{"formula": "Pb4GeS2Se3", "sg": "R-3m, #166", "xc": "r²SCAN", "formation energy [eV per atom]": -0.56}